Computed values

Zn(Ga)–Zn(Ga) in wurtzite gallium mononitride (space group P63mc) (charge -1, spin 1/2, about Cs symmetry, nucleus: Zn with 4 N at 1.99 to 2.06 Å, part of the defect, 2.06 Å from the atom with the most spin, mean of 2 alike) was studied in HSE06 hybrid DFT (remark: the isotropic part lacks core polarization), where its a_iso(⁶⁷Zn) equals -37.4 MHz and its axial component (A∥ − A_iso)/2 of the ⁶⁷Zn hyperfine tensor equals 6.24 MHz.
Zn(Al)–Ga(Al) in wurtzite aluminium nitride (charge +1, spin 1, about Cs symmetry, nucleus: Zn with 4 N at 1.92 to 2.15 Å, part of the defect, 2.15 Å from the atom with the most spin) was studied in DD-PBE0 on HSE06 geometries (remark: the isotropic part lacks core polarization), where its a_iso(⁶⁷Zn) equals -67.4 MHz and its axial component (A∥ − A_iso)/2 of the ⁶⁷Zn hyperfine tensor equals -2.14 MHz.
Within DD-PBE0 on HSE06 geometries, Zn on Al's site next to Zr on Al's site in α-Al2O3 (space group R-3c) (charge +1, spin 1/2, about C1 symmetry, nucleus: Zn with 5 O at 1.88 to 2.23 Å, part of the defect, 2.41 Å from the atom with the most spin) (remark: the isotropic part lacks core polarization) is found to have an a_iso(⁶⁷Zn) of -17.5 MHz and an axial component (A∥ − A_iso)/2 of the ⁶⁷Zn hyperfine tensor of 2.76 MHz.
Al(Zn)–Ag(Zn) in wurtzite zinc monoxide (space group P63mc) (charge +1, spin 1/2, about C1 symmetry, nucleus: Zn with 4 O at 1.95 to 2.03 Å, 3.35 Å from the atom with the most spin) was studied in r²SCAN on HSE06 geometries (remark: the isotropic part lacks core polarization), where its a_iso(⁶⁷Zn) equals -9.20 MHz and its axial component (A∥ − A_iso)/2 of the ⁶⁷Zn hyperfine tensor equals -1.36 MHz.
Within r²SCAN on HSE06 geometries, Zn(Ga)–C(O) in beta-gallia (space group C2/m) (charge 0, spin 1/2, on the Ga site with 4 O at a mean 1.84 Å and the O site with 3 Ga at a mean 1.87 Å, about C1 symmetry, nucleus: Zn with 3 O at 1.88 to 1.95 Å and 1 C at 2.15 Å, part of the defect, 2.15 Å from the atom with the most spin) (remark: the isotropic part lacks core polarization) is found to have an a_iso(⁶⁷Zn) of 67.6 MHz and an axial component (A∥ − A_iso)/2 of the ⁶⁷Zn hyperfine tensor of 12.0 MHz.